Computed values

HSE06-D3(BJ)//r²SCAN+rVV10 with a CCSD(T) cluster correction predicts that the reaction N-SiI3* + NH3 → N-SiI2(NH2)* + HI (co-reactant's ligand exchange; following N-H* + SiI4 → N-SiI3* + HI; the grafted Si is bonded to one NH of the surface) on β-Si3N4(0001) with 6.0 NH2 and 6.0 NH per nm² (1.50 nm² cell) (remark: not checked against measurements) has a reactant adsorption energy (negative if bound) of -0.37 eV, a reaction energy after byproduct desorption, relative to the separated reactants of 0.17 eV, an energy change on going from infinitely separated reactants to surface-bound products, before any desorb of -0.17 eV and a gaseous product desorption energy of 0.34 eV.

rev-vdW-DF2//r²SCAN+rVV10 predicts that the etch step Cl2(g) → Cl (held as an anion, near the surface but with no covalent bond to it) + Cl (on its neighbour Si and a further Ge), with the surface's Si-Ge parted (the first reaction of Cl2 near the Si-Si back bond of (*Ge)(*Si)SiCl2; once the site has reacted with 1 Cl2) on Si0.5Ge0.5(100)-(2×1), with one Cl on each dimer atom (1.22 nm² cell) (remark: not checked against measurements; includes the strain of a crowded layer; one random arrangement of the alloy) has an adsorption energy before reaction (negative if bound) of -0.19 eV and a product energy with respect to the separated reactants of 0.21 eV.